DFT results

Calculations on Zn3CdO4 [P-43m] with r2SCAN meta-GGA yield a hole mass (harmonic mean over directions) of 0.394 m_e and an energy of mixing from ZnO and CdO in the F-43m structure of 24.41 meV/atom.